Computed values

- K2CeBr2Cl4 (C2/m): r²SCAN+rVV10 shifted to the HSE06 gap onset of direct absorption at 1 per μm 3.24 eV, calculated onset above band gap 0.20 eV, onset of direct absorption at 10 per μm 3.30 eV, direct absorption at 589 nm 0.00 per μm, efficiency of an ideal solar cell 0.5 μm thick by direct absorption 2.5 %
- Eu2GeO4(CO3) (P-1): r²SCAN shifted to the HSE06 gap onset of direct absorption at 1 per μm 2.81 eV, calculated onset above band gap 0.05 eV, onset of direct absorption at 10 per μm 2.87 eV, direct absorption at 589 nm 0.00 per μm, efficiency of an ideal solar cell 0.5 μm thick by direct absorption 6.9 %